DFT results

According to r²SCAN+rVV10 with HSE06 band edges, Re incorporated on the Al sublattice (ReAl) in aluminium antimonide (under the most favourable growth conditions for the dopant, Δμ_Re = -0.21 eV and Δμ_Al = -0.48 eV relative to the elemental phases) (remark: not checked against measurements) has a ΔH_f (E_F = E_VBM + E_g/2) of 3.69 eV.
According to r²SCAN, Zn2SnO4 (P4122) with Si on 12.5% of the Sn sites (1.5×10²¹ cm⁻³) (periodic array of neutral dopants, at the undoped r2SCAN lattice, no spin-orbit coupling) (remark: not checked against measurements) has a M_rms·V_cell for dopant scattering of electrons (q = 0.81 Å⁻¹, states 1.69 eV from E_c) of 39 eV Å³.